Calculated properties

We ran PET-OMAD-S (machine-learned potential) on LaRhP [P6_3/mmc] and found that its bulk elastic modulus is 115 GPa.